(101̄3) BaAuSb surface (P6₃/mmc, No. 194)
functional: r2SCAN
work function: 2.76 eV